DFT results

Formula; Space group; Case; Theory; Result; expt.
NaAgTe; No. 194; -; r2SCAN meta-GGA; net magnetic moment μ 0.00 Bohr magnetons per atom; -
Ca2MnN3; No. 15; -; DFT (PBE); atomic volume 18.9 Å^3/atom; -
AgAlP2Se6; P2/c; -; r2SCAN+rVV10; computed electronic band gap 1.57 eV; AgAlP2Se6 (monoclinic): band gap = 2.42 eV
LaIr2B2C; No. 139; (110) surface; r2SCAN meta-GGA; surface energy 1.72 J/m²; -
KOH·2H2O; I4mm; -; r2SCAN+rVV10; E_f -1.24 eV atom⁻¹; KOH(H2O)2 (phase not stated): formation enthalpy = -1.21 eV/atom (298.15 K)
Ba2PdTiO5; No. 25; -; HSE06 hybrid DFT; computed electronic band gap 1.49 eV; -
NaLiMg2F6; No. 146; -; HSE06 hybrid DFT; computed E_g^dir 9.61 eV; -
Rb3K5Be8O12; No. 6; compare: mixture; PBEsol against the same mixture; ΔE vs. competing-phase mixture (PBEsol) 9 meV/atom; -
NaAgS; Fddd; -; r2SCAN meta-GGA; "calculated density 3.90 g/cc; E_hull (compound itself excluded from the hull) -5 meV/atom; cohesive energy (E_coh) 3.05 eV atom⁻¹"; -
AgVF6; No. 148; -; r2SCAN+rVV10; E_f -2.56 eV atom⁻¹; -
LiNiO2 (lithium nickel dioxide); No. 15; -; r2SCAN+U; calculated density 4.86 g/cc; LiNiO2 (layered, R-3m): density = 4.8 g/cm³ (theoretical (crystallographic) density)
MnTcO3; R3; -; r2SCAN+U; atomic volume 11.3 Å^3/atom; -
Ra3AsI3; No. 5; -; r2SCAN+rVV10; atomic volume 42.2 Å^3/atom; -
CaBiO2Cl; No. 107; -; r2SCAN+rVV10; E_f -2.27 eV atom⁻¹; -
NaIr4B4; No. 86; -; DFT (PBE); net magnetic moment μ 0.00 Bohr magnetons per atom; -
UOsSi; No. 62; -; r2SCAN meta-GGA; "largest atom-resolved magnetic moment 1.72 μ_B; magnetization 0.00 T; Fermi-level spin polarization magnitude 0.0 %; E(lowest non-FM order) − E(FM) -36 meV per magnetic atom"; -